We ran ensemble Monte Carlo (on r2SCAN's valleys corrected by HSE06) on GaInAg2O4 (space group P-3m1, No. 164) and found that its Monte Carlo electron mobility along the field at 600 K is 110 cm² V⁻¹ s⁻¹, its average energy per electron at 600 K in an electric field of 100 kV/cm is 0.113 eV, its average electron transit velocity for the first 50 nm traveled in a 100 kV/cm field at 600 K is 0.87 10⁷ cm/s and its v_drift (electrons, F = 100 kV/cm, T = 600 K) is 0.95 10⁷ cm/s.